DFT results

| Crystal | Space group | Method | Result |
|---|---|---|---|
| Ti3Re2AuHg | Cmmm | r²SCAN | shear modulus 75 GPa; Young's modulus 197 GPa |
| Ni₁₂Si₃Sb | Im3̄m, cubic | PBEsol | shear modulus 105 GPa; Young's modulus 273 GPa |
| CdInAsTe | Pmn2₁, orthorhombic | r2SCAN+rVV10 | shear modulus 20 GPa; Young's modulus 52 GPa |
| K₆Ta₃Ni₃Zn₄As₁₀ | P4̄m2, tetragonal | r2SCAN+rVV10 | shear modulus 21 GPa; Young's modulus 54 GPa |
| CsKNaBP₂ | P4/nmm, tetragonal | r²SCAN | shear modulus 5 GPa; Young's modulus 13 GPa |
| CaPb₂ZnTe₂O₁₂ | P3̄, trigonal | r2SCAN+rVV10 | shear modulus 50 GPa; Young's modulus 130 GPa |
| MnIn₁₈Ga₁₇As₃₅Se | Pm, monoclinic | r2SCAN+rVV10 | shear modulus 34 GPa |
| lanthanum scandium germanide (LaScGe) | P4/nmm, tetragonal | r²SCAN | shear modulus 38 GPa; Young's modulus 95 GPa |
| ThPt₃Al₂ intermetallic | P6/mmm, hexagonal | r²SCAN | shear modulus 80 GPa; Young's modulus 210 GPa |
| Ti₂TcFe intermetallic | P4/mmm, tetragonal | r²SCAN | shear modulus 64 GPa; Young's modulus 170 GPa |
| Cu5AuGe5BO18 | P1 | r2SCAN+U | shear modulus 28 GPa; Young's modulus 74 GPa |
| MgGeP₂ | Pca2₁, orthorhombic | r²SCAN | shear modulus 35 GPa; Young's modulus 90 GPa |
| Mg₃Sc₂GeS₄ | C2/m, monoclinic | r²SCAN | shear modulus 54 GPa; Young's modulus 133 GPa |
| magnesium indium chloride (Mg₃In₂Cl₈) | P6₃/mmc, hexagonal | r2SCAN+rVV10 | shear modulus 11 GPa; Young's modulus 30 GPa |
| barium lanthanum zinc telluride (BaLa₂ZnTe₅) | I4/mcm, tetragonal | r2SCAN+rVV10 | shear modulus 21 GPa; Young's modulus 55 GPa |
| Cd5Te4Se | P3m1 | r2SCAN+rVV10 | shear modulus 13 GPa; Young's modulus 36 GPa |
| praseodymium iridium germanide (PrIrGe) | P4/nmm, tetragonal | r²SCAN | shear modulus 50 GPa; Young's modulus 125 GPa |
| magnesium titanium nitride (MgTi₂N₂) | P4/nmm, tetragonal | r²SCAN | shear modulus 89 GPa; Young's modulus 222 GPa |
| Ba₁₆LaCu₇TaTe₇O₄₈ | P2/m, monoclinic | r2SCAN+U | shear modulus 57 GPa; Young's modulus 149 GPa |
| NiZr(BO3)2 | R-3 | r2SCAN+U | shear modulus 83 GPa; Young's modulus 214 GPa |
| cesium chromium oxide (Cs₂CrO₄) | Cmc2₁, orthorhombic | r²SCAN | shear modulus 11 GPa; Young's modulus 29 GPa |
| Cu₂W₄O₁₁Te₂ | Ccce, orthorhombic | r²SCAN | shear modulus 62 GPa; Young's modulus 154 GPa |
| hafnium palladium antimonide (Hf₃Pd₃Sb₄) | I4̄3d, cubic | r²SCAN | shear modulus 50 GPa; Young's modulus 133 GPa |
| Li₅Ag₅Sc₆In₄O₂₀ | C2/m, monoclinic | r²SCAN | shear modulus 38 GPa; Young's modulus 102 GPa |